First-principles data

[r²SCAN] D03 Fe3Si, chromium at the silicon position, 1 in 8 (remark: doubtful): cell parameter a = 5.636 angstrom, average nearest-neighbor distance at the 8-coordinate dopant site = 2.445 angstrom, change in cell volume per atom = 0.771 %